Simulation summary

α-cristobalite SiO2(101) with 4.9 single Si-OH groups per nm², reaction O-SiMe2(NMe2)* + H2O2 → O-SiMe(NMe2)(OMe)* + H2O (oxidant's insertion; following O-H* + SiMe2(NMe2)2 → O-SiMe2(NMe2)* + HNMe2; the grafted Si is bonded to one O of the surface), surface cell area 1.63 nm² / r²SCAN+rVV10 (remark: not checked against measurements; a structure isn't fully relaxed) / ΔE‡ (from the adsorbed state): 1.88 eV / relative energy of the transition state (zero = separated reactants): 1.18 eV / activation energy of the reverse reaction starting from the adsorbed products: 5.54 eV
Si(100)-(2×1):H with one H per dimer atom, reaction Ru(cymene)(chd) → Ru(cymene)* + chd (Ru(cymene)(chd) = (1,3-cyclohexadiene)(p-cymene)ruthenium), 1.18 nm² surface unit cell / rev-vdW-DF2//r²SCAN+rVV10 (remark: r2SCAN+rVV10 missed its lab check on barriers; a lower path may exist; crowded by its periodic images) / barrier height measured from the adsorbed state: 1.42 eV / ΔETS (vs. separated reactants): 0.68 eV